Simulation summary

Within DD-PBE0 on HSE06 geometries, a substitutional scandium impurity at the zirconium site adjacent to a substitutional aluminum impurity at the zirconium site in baddeleyite (zirconium dioxide) (charge -1, spin 1/2, about C1 symmetry, nucleus: Zr with 7 O at 2.06 to 2.31 Å, 4.01 Å from the atom with the most spin) (remark: this charge is never the stable one) is found to have a quadrupole coupling eQVzz/h of ⁹¹Zr of -36.7 MHz and a net spin on the atom (in its Voronoi cell) of 0.000 electrons.